1. ordered Hf₀.₇₅Ti₀.₂₅SSe (Cm), 2D form, number of layers: 2: rev-vdW-DF2 EA 5.58 eV
2. ClF₆K (R3̄), Se_Cl center, 1 out of 4: GW (G0W0 from r2SCAN) (remark: doubtful) calculated largest gap near E_F 3.940 eV
3. monoclinic gallium(III) sulfide, Be_Ga center (site 2 of 2), 1 out of 12: r2SCAN meta-GGA energy of substitution 0.58 eV
4. ordered Ga₀.₆Al₀.₄P (C2), (100) slab, 8.6 Å thick film: HSE06 hybrid DFT average distance from each atom to its closest neighbor 2.358 Å, z_max − z_min of the slab's atomic positions 8.295 Å, shortest interatomic distance 2.268 Å
5. beta-beryllium oxide, H_O center, 1 out of 32: r2SCAN meta-GGA unit-cell parameter a 4.627 Å, cell parameter along the c axis 2.674 Å, average distance from the dopant site to its 4 nearest neighbors 1.727 Å, atomic volume change ΔΩ/Ω_0 0.619 %
6. cubic cerium dioxide, neutral V_O center, simulation box of 48 atoms: GGA-PBEsol average outward relaxation of the first-neighbor shell around the defect 0.164 Å, greatest distance moved by any host atom 0.185 Å
7. InGaAl2N4 (C2/m), neutral N vacancy (next to 3 Al, 2 Ga and 1 In), 32-atom cell: SCAN+rVV10 calculated largest gap near E_F 1.916 eV, calculated HOMO-LUMO gap 0.000 eV
8. FePt₅Zn₄ (P4/mmm), (110) slab, 7.9 Å thick film: optB88-vdW net magnetization 0.34 μB/atom
9. ordered ScIn₀.₈Ga₀.₂ (P4/mmm), (101) slab, 9.4 Å thick film: GGA-PBEsol (remark: doubtful) electronic DOS in a window of about ±0.2 eV centered on the Fermi energy 1.015 states/eV per atom
10. rock-salt YN (Fm-3m): optB88-vdW calculated largest gap near E_F 0.213 eV, calculated HOMO-LUMO gap 0.213 eV [experiment: band gap 1.5 eV]
11. HfPtS₆Sn (P3m1), Pb_Sn center, 1 out of 4: DFT-LDA calculated HOMO-LUMO gap 0.138 eV
12. AuSr₂ (Pnnm), (001) slab, 11.2 Å thick film: r2SCAN meta-GGA average distance from each atom to its closest neighbor 3.082 Å, z_max − z_min of the slab's atomic positions 9.013 Å, shortest interatomic distance 3.046 Å
13. rock-salt ZrN (Fm-3m): r2SCAN meta-GGA unit-cell parameter a 4.588 Å, density 7.239 g/cm^3, average distance from each atom to its closest neighbor 2.294 Å, mean Zr–neighbor distance (6 nearest neighbors) 2.294 Å [experiment: a = 4.577 Å (fcc), density 7.3 g/cm³ (cubic, 293 K)]
14. AsS₅Sc₆ (C2/m): r2SCAN meta-GGA Debye temperature from elastic constants 500.9 K
15. Mg2MnI6, neutral Mg vacancy in a sheet, 36-atom cell, from the pure elements: r2SCAN meta-GGA energy of formation 4.77 eV
16. CrPO5 (P4/n), sheet, 2 layers: optPBE-vdW net magnetization 0.14 μB/atom